Calculated properties

With r²SCAN, we obtain for Ca2RbIO6 (Pnnm) a ⟨V_Bader⟩(Rb) of 23.8 Å³, a ⟨V_Bader⟩(Ca) of 12.8 Å³, a ⟨V_Bader⟩(I) of 8.4 Å³ and a ⟨V_Bader⟩(O) of 15.4 Å³.